crystal  space group  system  theory  result  lab value
cubic InN  -  (331) surface plane  r2SCAN  surface energy γ 1.8 J m-2  -
Sr3PbTe4  R-3m  temperature: 600, bands: hse06, doping: 21  r2SCAN's bands fitted to HSE06's (without spin-orbit coupling)  HSE06 band gap of the band structure used (negative for band overlap) 2.32 eV  -
KGa3Al2SnP6  R3m  -  HSE06  κ_L along the highest-κ_L direction (BTE, HSE06, 300 K) 14.37 W m⁻¹ K⁻¹  -
Mn3FeNi6  Cm  -  r2SCAN  net magnetic moment μ 1.9 Bohr magnetons per atom  -
MnAu7  Fm-3m  -  r2SCAN  average volume per atom 17 Å3/atom  -
SnGeTe2  Pm  -  r2SCAN+rVV10  average volume per atom 30 Å3/atom  -
Sb2S3  R-3m  -  HSE06, on the structure from r2SCAN+rVV10, of the electrons alone, at long wavelengths  HSE06 refractive index 3.822; birefringence Δn calculated with HSE06 1.220  Sb2S3 (Pnma): refractive index = 3.308 (at 1550 nm, crystalline state, ellipsometry); Sb2S3 (stibnite, Pnma): size of the birefringence = 0.61 (single crystal, at 610 nm, difference of two measured principal indices)
Pr4As3  I-43d  -  r2SCAN+rVV10  density 7.04 g/cm^3; signed distance to the hull of all other phases (positive above) 33 meV per atom; total DOS at the Fermi energy 0.96 per eV per atom  density = 7.196 g/cm³ (anti-Th3P4 type, X-ray diffraction)